## Pd3PtCa2Si4 (C222), Si-site Bi (site 3 of 3), substitution level 1/12
DFT (PBEsol) results
density of states within about 0.4 eV of the Fermi level: 0.430 states/eV per atom

## CuBe (Pm-3m), Be-site Si, substitution level 1/16
DFT (PBEsol) results
density of states within about 0.4 eV of the Fermi level: 0.247 states/eV per atom

## MoSi2-type AlAu2 (I4/mmm), Al-site Mn, substitution level 1/9
HSE06 hybrid DFT results
density of states within about 0.4 eV of the Fermi level: 0.210 states/eV per atom
spin polarisation near the Fermi level: 2.16 %
net spin moment of the cell: 4.42 μB
largest spin moment on one atom: 4.454 μB

## IrO2 (Pa-3), H substituting for O, 6.25% H
SCAN+rVV10 results
density of states within about 0.4 eV of the Fermi level: 0.556 states/eV per atom

## Mn2BaPAs (I4mm)
r2SCAN meta-GGA results
remark: doubtful: the cells may be in different spin or electronic states, so their differences needn't come from the stated change
density of states within about 0.4 eV of the Fermi level: 0.793 states/eV per atom

## AlGa2N2P (P3m1), Ga-site Fe (next to 4 N), substitution level 1/8
DFT-LDA results
density of states within about 0.4 eV of the Fermi level: 0.208 states/eV per atom
spin polarisation near the Fermi level: -64.87 %
net spin moment of the cell: 4.251 μB
largest spin moment on one atom: 3.392 μB

## RhIrMo2 (Pmm2), neutral Rh vacancy defect, 32 atoms/cell
DFT (PBEsol) results
density of states within about 0.4 eV of the Fermi level: 0.797 states/eV per atom

## Hf6O (R-3), neutral Hf vacancy defect, 28 atoms/cell
HSE06 hybrid DFT results
density of states within about 0.4 eV of the Fermi level: 0.448 states/eV per atom

## NbTi2HfN4 (Cmmm), N-site Se (next to 2 Hf, 2 Nb and 2 Ti), substitution level 1/16
r2SCAN meta-GGA results
density of states within about 0.4 eV of the Fermi level: 0.355 states/eV per atom

## Al4Cu3PdLa2 (P-4m2)
r2SCAN+SOC results
density of states within about 0.4 eV of the Fermi level: 0.615 states/eV per atom

## Cu4AgU (F-43m)
r2SCAN meta-GGA results
remark: not the ground state
density of states within about 0.4 eV of the Fermi level: 0.959 states/eV per atom
spin polarisation near the Fermi level: 51.57 %
largest spin moment on one atom: 2.137 μB

## Pt5SiBi (P4/mmm), neutral Pt vacancy (11-fold site), 28-atom cell
rMS-RPBEl results
density of states within about 0.4 eV of the Fermi level: 0.422 states/eV per atom